{"compound": "2H-tungsten(IV) selenide", "system": "-1% biaxial strain in the (0001) plane", "experiment": "unstrained WSe2 (P63/mmc): refractive index = 4.5", "method": "PBE+D3(BJ)", "lowest optical phonon frequency at Γ (imaginary shown as negative) [cm^-1]": 27.63, "average electronic part of the relative permittivity": 13.07, "polarization-averaged long-wavelength refractive index": 3.615}
{"compound": "hexagonal ThRh₂", "space_group": "P6₃/mmc", "system": "at 4.5 GPa", "method": "DFT-PBEsol", "lowest optical phonon frequency at Γ (imaginary shown as negative) [cm^-1]": 66.94}
{"compound": "trigonal YGaInN₃", "space_group": "P3m1", "method": "DFT-PBEsol", "lowest optical phonon frequency at Γ (imaginary shown as negative) [cm^-1]": 79.18, "average electronic part of the relative permittivity": 9.787, "polarization-averaged long-wavelength refractive index": 3.128}
{"compound": "cubic MgCdTi₄O₈", "space_group": "F4̄3m", "method": "MACE-MPA-0 (machine-learned potential)", "lowest optical phonon frequency at Γ (imaginary shown as negative) [cm^-1]": 105.6}
{"compound": "trigonal InGaAsSb", "space_group": "P3m1", "system": "+4.5% shear strain between [0001] and [1-100]", "method": "DFT-r2SCAN", "lowest optical phonon frequency at Γ (imaginary shown as negative) [cm^-1]": 42.22}
{"compound": "orthorhombic Pb₂SnTiO₆", "space_group": "Pmm2", "method": "DFT-PBE", "lowest optical phonon frequency at Γ (imaginary shown as negative) [cm^-1]": 23.46}
{"compound": "tetragonal La₂Co₃AuSi₄", "space_group": "P4̄m2", "method": "SevenNet-0 (machine-learned potential)", "lowest optical phonon frequency at Γ (imaginary shown as negative) [cm^-1]": 58.54}
{"compound": "rhombohedral ordered AlAs₀.₅Sb₀.₅", "space_group": "R3m", "method": "DFT-PBEsol", "lowest optical phonon frequency at Γ (imaginary shown as negative) [cm^-1]": 56.25}
{"compound": "tetragonal TaRu", "space_group": "P4/mmm", "method": "DFT-PBE", "lowest optical phonon frequency at Γ (imaginary shown as negative) [cm^-1]": 139.4}
{"compound": "trigonal CaGaGeH", "space_group": "P3m1", "method": "PBE+D3", "lowest optical phonon frequency at Γ (imaginary shown as negative) [cm^-1]": 138.9}
{"compound": "CaF2-type cobalt disilicide", "method": "DFT (LDA)", "lowest optical phonon frequency at Γ (imaginary shown as negative) [cm^-1]": 350.9}
{"compound": "trigonal ordered Hg₀.₅Zn₀.₅S", "space_group": "P3m1", "system": "-1.6% uniaxial strain along [0001]", "method": "DFT-PBE", "lowest optical phonon frequency at Γ (imaginary shown as negative) [cm^-1]": 37.67}
{"compound": "WC-type zirconium monotelluride", "system": "+0.75% biaxial strain in the (0001) plane", "method": "DFT-PBE", "lowest optical phonon frequency at Γ (imaginary shown as negative) [cm^-1]": 197.6}
{"compound": "MoRu", "space_group": "P4/mmm", "method": "DFT-PBE", "lowest optical phonon frequency at Γ (imaginary shown as negative) [cm^-1]": 147.4}
{"compound": "orthorhombic ordered InAs₀.₅Sb₀.₅", "space_group": "Pmn2₁", "method": "DFT-PBEsol", "lowest optical phonon frequency at Γ (imaginary shown as negative) [cm^-1]": 35.56}
{"compound": "tetragonal NaGa₄", "space_group": "I4/mmm", "method": "PET-OMat-S (machine-learned potential)", "lowest optical phonon frequency at Γ (imaginary shown as negative) [cm^-1]": 52.19}
{"compound": "orthorhombic SiMoN₂F₄", "space_group": "Amm2", "method": "PET-MAD-S 1.6+D3(BJ) (machine-learned potential)", "lowest optical phonon frequency at Γ (imaginary shown as negative) [cm^-1]": 56.33}
{"compound": "trigonal In₄Te₂SeS", "space_group": "P3m1", "method": "PBE+D3(BJ)", "lowest optical phonon frequency at Γ (imaginary shown as negative) [cm^-1]": 22.44}
{"compound": "orthorhombic chromium(III) tantalate", "space_group": "Cmmm", "method": "PET-OMat-S (machine-learned potential)", "lowest optical phonon frequency at Γ (imaginary shown as negative) [cm^-1]": 42.26}
{"compound": "wurtzite AlP", "space_group": "P63mc", "experiment": "AlP (F-43m): electronic permittivity = 7.54; AlP (zincblende, F-43m): refractive index = 3 (at 500 nm)", "method": "DFT-PBE", "lowest optical phonon frequency at Γ (imaginary shown as negative) [cm^-1]": 105.3, "average electronic part of the relative permittivity": 8.213, "polarization-averaged long-wavelength refractive index": 2.866, "optical anisotropy Δn (ne − no)": 0.061}
{"compound": "ZrS2", "system": "sheet", "method": "WC", "lowest optical phonon frequency at Γ (imaginary shown as negative) [cm^-1]": 156.9}
{"compound": "monoclinic Mg₂GeSiN₄", "space_group": "Pc", "method": "DFT-r2SCAN", "lowest optical phonon frequency at Γ (imaginary shown as negative) [cm^-1]": 176.5, "average electronic part of the relative permittivity": 4.343, "polarization-averaged long-wavelength refractive index": 2.084}
{"compound": "tetragonal ordered Hf₀.₅Ti₀.₅O₂", "space_group": "P4̄m2", "system": "on the lattice of HfZrO4", "experiment": "Hf0.5Ti0.5O2 (orthorhombic, Pbcn): refractive index = 2.2 (film, at 550 nm, annealed, XPS Hf:Ti 0.38:0.62)", "method": "DFT-PBE", "lowest optical phonon frequency at Γ (imaginary shown as negative) [cm^-1]": -163.4, "average electronic part of the relative permittivity": 6.798, "polarization-averaged long-wavelength refractive index": 2.607, "optical anisotropy Δn (ne − no)": -0.399}
{"compound": "Al4P3As", "space_group": "Cm", "method": "PET-OMAD-S (machine-learned potential)", "lowest optical phonon frequency at Γ (imaginary shown as negative) [cm^-1]": 82.79}